First-principles data

compound	symmetry	functional	result
LaAg3Al	Cm	GGA-PBEsol	crystallographic density D_x 7.848 g/cm³; avg. NN distance r_NN 2.687 Å; unit-cell parameter a 7.708 Å; lattice constant b 6.503 Å; c-axis length 5.060 Å; β (conventional cell) 125.3 deg
ZrSi2O6	P-31m	r²SCAN	crystallographic density D_x 4.755 g/cm³; avg. NN distance r_NN 1.817 Å; unit-cell parameter a 4.646 Å; c-axis length 4.547 Å; Si-site bond length averaged over the 6 nearest neighbours 1.778 Å
HfZnO3	#62	r²SCAN	crystallographic density D_x 8.586 g/cm³; avg. NN distance r_NN 2.018 Å; unit-cell parameter a 5.399 Å; lattice constant b 7.861 Å; c-axis length 5.320 Å; Hf-site bond length averaged over the 6 nearest neighbours 2.089 Å
La2Rh3Al	R-3m	r²SCAN	crystallographic density D_x 8.857 g/cm³; avg. NN distance r_NN 2.679 Å; unit-cell parameter a 5.815 Å; c-axis length 11.78 Å; La-site bond length averaged over the 16 nearest neighbours 3.260 Å